compound	symmetry	case	method	remark	result
Ge2Si3	C2/m	(110) surface, 7.7 Å film, hydrogen-capped	PW91	-	ionization potential 4.88 eV
rock-salt ZrN	Fm-3m	(001) surface, 6.8 Å film	DFT-LDA	doubtful: it includes the strain energy of another functional's geometry	surface energy 1.84 J m-2
Ca3Rh4Sn13	Pm-3n	Al substituting for Sn (12-fold site), 1 in 26	PET-OMAD-S (machine-learned potential)	-	ΔE_sub 0.32 eV
InGaAl2Se6	P1	neutral Ga interstitial, 30-atom cell, from the pure elements	PET-MAD-S 1.6 (machine-learned potential)	-	defect formation enthalpy ΔHf 1.61 eV
rhombohedral ScInAl2O6	#146	-	MACE-MPA-0 (machine-learned potential)	-	compression modulus 190 GPa
rhombohedral InAlO3	#155	zinc substitutional on indium, 1-in-8 replacement	DFT (PBE)	-	total magnetic moment per cell 0.911 μ_B; highest spin magnetic moment among all atomic sites 0.079 μ_B
tetragonal Bi2GaAlSb4	#121	-	DFT (PBEsol)	-	volume 35.2 Å^3/atom
beta-germanium(IV) nitride (0001) surface	#176	d_slab = 7.8 Å	DFT (PBEsol)	-	calculated bandgap energy 0.61 eV